Within HISS, low-density amorphous InGaZnO4 (5.53 g/cm³) with an O vacancy (simulation cell of 168 atoms, sample ID 2) (remark: a learned potential made the glass; not checked against measurements) is found to have a percolation threshold energy for long-range hopping above the most stable site, charge state +2 of 1.75 eV.